amorphous InGaZnO4 of low density (5.24 g/cm³), H atom (neighbours Zn at 1.64 Å (which has 3 O), Zn at 1.80 Å (3 O); nearest O at 2.69 and 2.81 Å) at interstitial H (charge -1; as H on metal; nearest metals Zn at 1.6 Å, Zn at 1.8 Å, Zn at 3.3 Å, Ga at 3.4 Å and Ga at 3.7 Å); LAK on r2SCAN geometries (remark: such values missed their lab check, which had only other elements; a learned potential made the glass; usually not the lowest form at this charge; the sign means little, as η is near 1); quadrupole coupling C_Q of ²H 0.041 MHz; field-gradient asymmetry η 0.91